PBEsol on rescaled r2SCAN geometries predicts that a free-standing 0.76 nm thick (100) film of Rh [Fm-3m] (4 atomic layers, with 6.9 F atoms/nm² adsorbed in an ordered layer on the top face, 300 K, current along [001]) (remark: not checked against measurements; functionals differ widely on its moments) has a width-normalized ballistic conductance at ΔEF = -0.2 eV of 17.4 G₀/nm, a width-normalized ballistic conductance at ΔEF = -0.1 eV of 16.6 G₀/nm, a width-normalized ballistic conductance at ΔEF = +0.1 eV of 14.0 G₀/nm and a width-normalized ballistic conductance at ΔEF = +0.2 eV of 13.5 G₀/nm.

PBEsol on rescaled r2SCAN geometries predicts that a free-standing 1.35 nm thick (11-20) film of Ru [P63/mmc] (10 atomic layers, 300 K, current along [1-100]) (remark: not checked against measurements; functionals differ widely on its moments) has a width-normalized ballistic conductance at ΔEF = -0.2 eV of 11.7 G₀/nm, a width-normalized ballistic conductance at ΔEF = -0.1 eV of 13.6 G₀/nm, a width-normalized ballistic conductance at ΔEF = +0.1 eV of 13.8 G₀/nm and a width-normalized ballistic conductance at ΔEF = +0.2 eV of 15.6 G₀/nm.

DFT-r2SCAN predicts that a free-standing 4.04 nm thick (110) film of W [Im-3m] (18 atomic layers, 300 K, current along [1-1-1]) (remark: not checked against measurements) has a ballistic conductance per unit width of 46.0 G₀/nm, a ballistic Landauer conductance per cross-sectional area G/A of 0.883 ×10¹⁵ S/m², a ballistic conductance per unit area normalised by its bulk value of 1.06 and a σ/σ_bulk (same constant τ) of 0.944.

DFT-r2SCAN gives a freestanding 1.73 nm thick membrane with (111) surface orientation, made of nickel monoaluminide (NiAl) [No. 221] (21 atomic layers thick, Al-terminated top and bottom, current in the [10-1] direction at 300 K) (remark: not checked against measurements) a width-normalized ballistic conductance at ΔEF = -0.2 eV of 16.3 G₀/nm, a width-normalized ballistic conductance at ΔEF = -0.1 eV of 16.2 G₀/nm, a width-normalized ballistic conductance at ΔEF = +0.1 eV of 16.1 G₀/nm and a width-normalized ballistic conductance at ΔEF = +0.2 eV of 14.8 G₀/nm.

DFT-r2SCAN predicts that a freestanding 1.17 nm thick membrane with (11-20) surface orientation, made of tungsten monocarbide (WC) [No. 187] (8-monolayer film, J ∥ [0001], 300 K) (remark: not checked against measurements; magnetic here, unlike the bulk, perhaps spuriously; functionals differ widely on its moments) has a width-normalized ballistic conductance at ΔEF = -0.2 eV of 6.31 G₀/nm, a width-normalized ballistic conductance at ΔEF = -0.1 eV of 6.26 G₀/nm, a width-normalized ballistic conductance at ΔEF = +0.1 eV of 7.80 G₀/nm and a width-normalized ballistic conductance at ΔEF = +0.2 eV of 8.50 G₀/nm.

PBEsol on rescaled r2SCAN geometries predicts that a freestanding 0.84 nm thick membrane with (10-10) surface orientation, made of molybdenum monophosphide (MoP) [No. 187] (asymmetric slab of 6 atomic layers, ordered N adlayer of 9.7 atoms/nm² on the P-terminated top surface, T = 300 K, transport along [1-210]) (remark: not checked against measurements) has a ballistic conductance per unit width of 5.55 G₀/nm, a ballistic Landauer conductance per cross-sectional area G/A of 0.515 ×10¹⁵ S/m², a ballistic conductance per unit area normalised by its bulk value of 0.820, a σ/σ_bulk (same constant τ) of 0.662 and a ballistic conductance relative to the clean film along the same crystal direction of 0.698.

RPBE on rescaled PBEsol geometries gives a freestanding 0.99 nm thick membrane with (0001) surface orientation, made of cobalt metal (Co) [No. 194] (5-monolayer film, J ∥ [11-20], 300 K) (remark: not checked against measurements; a lower magnetic state may have been missed) a width-normalized ballistic conductance at ΔEF = -0.2 eV of 14.8 G₀/nm, a width-normalized ballistic conductance at ΔEF = -0.1 eV of 15.7 G₀/nm, a width-normalized ballistic conductance at ΔEF = +0.1 eV of 15.3 G₀/nm and a width-normalized ballistic conductance at ΔEF = +0.2 eV of 15.5 G₀/nm.

r2SCAN on rescaled PBEsol geometries predicts that a freestanding 0.2 nm thick membrane with (110) surface orientation, made of cobalt monoaluminide (CoAl) [No. 221] (1 monolayer, 300 K, transport along [1-10]) (remark: not checked against measurements) has a ballistic conductance per unit width of 2.87 G₀/nm, a ballistic Landauer conductance per cross-sectional area G/A of 1.11 ×10¹⁵ S/m², a ballistic conductance per unit area normalised by its bulk value of 2.94, a σ/σ_bulk (same constant τ) of 5.99 and a majority-spin ballistic conductance fraction G_maj/(G_maj + G_min) of 78 %.